ZrMgO3 (R3c); derived from HSE06, and from the Bethe-Salpeter equation (on r²SCAN's bands, from G0W0's gap), with any spin-orbit correction; E_opt (lowest bright exciton, with any SOC correction): 6.22 eV